DFT results

## Pd4Si (Fdd2), Ge dopant on a Si site, 25% Ge
r²SCAN results
mean distance from the doped site to its 8 nearest neighbours: 2.579 Å
change in volume per atom: -0.819 %

## dreyerite (BiVO4), Ga dopant on a Bi site, 1 in 6
HSE results
remark: doubtful: the result may have an error that comes from the set-up or the analysis
mean distance from the doped site to its 8 nearest neighbours: 2.467 Å